First-principles data

Mg2SeTe [P3m1], at 3 GPa; DFT (PBEsol) (remark: without LO-TO splitting); top optical phonon 317 cm-1
Ti$_3$Mn$_2$Fe [P4/mmm, No. 123], ε$_{biax}$ = +3% in the (001) plane; DFT (PBEsol) (remark: without LO-TO splitting); top optical phonon 332 cm-1
W$_3$MoS$_4$O$_4$ [Pm, No. 6], uniaxial strain ε = -2% along [100]; r²SCAN+D3(BJ) (remark: without LO-TO splitting); top optical phonon 655 cm-1
SnZrCl$_6$ [R-3, No. 148], lattice fixed to that of SnZrBr$_6$; PET-OMAD-S (machine-learned potential) (remark: without LO-TO splitting); top optical phonon 314 cm-1
PtRh2Ga [Cmmm]; hybrid DFT (HSE06) (remark: without LO-TO splitting); top optical phonon 244 cm-1
BeMg3Se2Te2 [Pmm2]; PET-OMat-S+D3(BJ) (machine-learned potential) (remark: without LO-TO splitting); top optical phonon 466 cm-1
Sn$_2$O$_3$ [P2$_1$/c, No. 14], ε$_{biax}$ = -1.5% in the (001) plane; DFT (PBEsol) (remark: without LO-TO splitting); top optical phonon 635 cm-1
YZrCu2 [Fm-3m]; SevenNet-l3i5 (machine-learned potential) (remark: without LO-TO splitting); top optical phonon 182 cm-1
NaZnCl$_3$ [R-3, No. 148], lattice fixed to that of NaMnCl$_3$; DFT (PBEsol) (remark: without LO-TO splitting); top optical phonon 247 cm-1
YZnSn2 [P4/nmm], -0.5% biaxial strain in the (001) plane; MACE-MPA-0 (machine-learned potential) (remark: without LO-TO splitting); top optical phonon 172 cm-1
ScInAu$_2$O$_6$ [P2/m, No. 10]; SevenNet-0 (machine-learned potential) (remark: without LO-TO splitting); top optical phonon 704 cm-1
Nb3Co4Cu [I4/mmm]; DFT (r2SCAN) (remark: without LO-TO splitting); top optical phonon 276 cm-1
Cs2AuGaH6 [Cm]; PET-OMat-S (machine-learned potential) (remark: doubtful: it relaxed to a cell whose proportions differ from the given one's by over 8%; without LO-TO splitting); top optical phonon 2022 cm-1
chalcopyrite CdSnAs2 [I-42d], +3% uniaxial strain along [110]; DFT (PBEsol) (remark: without LO-TO splitting); top optical phonon 219 cm-1
Mg$_2$NbPd$_3$ [P4/mmm, No. 123]; DFT (PBEsol) (remark: without LO-TO splitting); top optical phonon 293 cm-1
Ca$_2$TlIO$_6$ [R3, No. 146]; DFT (PBEsol) (remark: without LO-TO splitting); top optical phonon 660 cm-1
Zr2SSeTe2 [P3m1], uniaxial strain ∥ [11-20]: +1.6%; rVV10 (remark: without LO-TO splitting); top optical phonon 290 cm-1
YMoN3 [Pmc21]; DFT (PBEsol) (remark: without LO-TO splitting); top optical phonon 904 cm-1
ZrGeC$_2$ [P3m1, No. 156]; PET-OMAD-S (machine-learned potential) (remark: without LO-TO splitting); top optical phonon 670 cm-1
AuGaSSe [I2$_1$2$_1$2$_1$, No. 24]; SevenNet-0 (machine-learned potential) (remark: doubtful: it relaxed to a cell whose proportions differ from the given one's by over 8%; without LO-TO splitting); top optical phonon 283 cm-1
F [Cmce, No. 64], under 3 GPa; r²SCAN+D3(BJ) (remark: without LO-TO splitting); top optical phonon 1013 cm-1
MgCu2GeTe4 [I-42m], +4.5% biaxial strain in the (001) plane; MACE-MPA-0 (machine-learned potential) (remark: without LO-TO splitting); top optical phonon 206 cm-1
Ca2PbI6 [C2/m]; rVV10 (remark: without LO-TO splitting); top optical phonon 195 cm-1
InAlSe$_3$ [C2/m, No. 12], under 3 GPa; r²SCAN+D3(BJ) (remark: without LO-TO splitting); top optical phonon 405 cm-1